First-principles data

We ran LDA on neutral antisite silicon on the platinum sublattice (SiPt) in Ni2PdPtSi2 (P4mm, tetragonal) (24-site supercell, all Δμ = 0 relative to the elemental phases) (remark: doubtful: it includes the strain energy of another functional's geometry) and found that its formation enthalpy is 2.36 eV.